- a-InZnO (In:Zn = 5:1), O atom (bonded to 4 In; 3.15 Å from the defect) at interstitial H (charge -1; as H on metal; nearest metals In at 1.8 Å, In at 2.3 Å, In at 2.4 Å, In at 3.6 Å and In at 3.7 Å): r2SCAN (remark: not checked against measurements; a learned potential made the glass; usually not the lowest form at this charge; includes a lasting rearrangement of the glass; without the cell's charged background, about 0.2 eV higher per unit of positive charge; with the core hole its sign may differ) initial-state O 1s binding-energy shift (relative to its element's mean in the defect-free film) 0.44 eV, initial-state O 1s binding-energy shift (relative to the same atom without the defect) 0.23 eV
- (Ba, Zr) co-substituted perovskite CaTiO₃ (6 Ba on Ca sites and 6 Zr on Ti sites per 8 formula units), one special quasirandom structure, stress-free, space group P1, pseudo-cubic axes ordered a ≤ b ≤ c: LDA (remark: not checked against measurements) lattice constant a 4.052 Å, lattice constant b 4.059 Å, lattice constant c 4.090 Å, volume per formula unit 67.29 Å³
- a-InGaO (In:Ga = 1:5), O atom (bonded to 1 In and 2 Ga; 2.34 Å from the defect) at an O vacancy (charge +2; the missing O was bonded to 1 In and 2 Ga; nearest metals Ga at 2.4 Å, Ga at 2.6 Å, In at 2.6 Å, In at 3.0 Å and Ga at 3.1 Å): LAK on r²SCAN geometries (remark: such values missed their lab check; a learned potential made the glass; includes a lasting rearrangement of the glass) quadrupole coupling C_Q of ¹⁷O 6.29 MHz
- amorphous InGaZnO₄ with a low mass density of 5.53 g cm⁻³, O atom (bonded to 3 Ga; 2.50 Å from the defect) at an O vacancy with one H 4.3 Å away (charge +1; as H on metal; the missing O was bonded to 3 Ga and 1 Zn; the metals nearest to the vacant site are Ga at 2.1 Å, Zn at 2.2 Å, Ga at 2.4 Å, Ga at 2.5 Å and Ga at 3.1 Å): r2SCAN (remark: such values missed their lab check; a learned potential made the glass; the structure isn't a minimum in HSE06) quadrupole coupling C_Q of ¹⁷O 5.56 MHz, field-gradient asymmetry η 0.72